Computed values

Q: What does DFT-r2SCAN give for the asymmetric Σ3 [1$\bar{1}$0] tilt grain boundary with (552)/(112) boundary planes in fcc Ir?
A: The nearest-neighbor Ir-Ir distance (shortest) is 2.61 Å.